1. Si(001) slab with an additional 1 N and 3 H (model 266717): PBEsol net change in energy since the start -0.32 eV